DFT results

## tetragonal C<sub>3</sub>Cr<sub>4</sub>NTi<sub>4</sub> (I4mm)
BEEF-vdW results
density of states N(E) averaged over approximately E<sub>F</sub> ± 0.4 eV: 0.436 states/eV per atom